ZnSnPSb [I212121] / PBE (remark: doubtful: it includes the strain energy of another functional's geometry) / formation energy -0.1 eV/atom
CdSnCu2Se4 [C2] / r2SCAN+D3(BJ) (remark: doubtful: it includes the strain energy of another functional's geometry) / formation energy -0.3 eV/atom